In the lab, CaWO4 (I41/a) shows a shear modulus of 37 GPa and a Young's modulus of 96 GPa. r2SCAN predicts that CaWO4 in #88 has a shear modulus G of 38 GPa and a Young modulus of 100 GPa.
r2SCAN gives the (110) surface of PbB2Se4 in P21/c a surface energy γ of 0.17 J m⁻².
r2SCAN gives a (102) slab of CaMgPt2P2 in #26 a surface energy γ of 1.10 J m⁻².
HSE06 predicts that BaSm5Al3Si9ON20 in #1 (remark: 4f levels left out) has a calculated smallest direct band-gap energy Eg,dir of 4.40 eV and a calculated E_gap with SO coupling of 4.00 eV.
RPBE gives 211 MAX phase Zr2AlC a RPBE adsorption energy of C of 1.57 eV.
HSE06 gives MgSnAsP in #24 a heat of formation of -0.38 eV per atom.
r2SCAN predicts that a (001) slab of Mg4As2S in #122 has a surface energy γ of 0.56 J m⁻².
r2SCAN gives Zr7SnV16O56 in #148 a heat of formation of -2.82 eV per atom.